Computed values

According to PBEsol + Boltzmann transport, Ni₃Sn₄ (C2/m, #12) (remark: the same calculation in r2SCAN missed its lab check) has an electron MFP at 295 K from the ρλ product and phonon-limited resistivity (ρλ/ρ), xx, along a of 11.1 nm, an electron MFP at 295 K from the ρλ product and phonon-limited resistivity (ρλ/ρ), yy, along b of 11.8 nm, a zz component of the electron MFP at 295 K from the ρλ product over the phonon-limited resistivity of 11.0 nm, a current-weighted electronic mean free path along a (xx) at T = 295 K of 12.2 nm, a current-weighted electronic mean free path along b (yy) at T = 295 K of 13.0 nm and a λzz, current-weighted, at 295 K of 11.9 nm.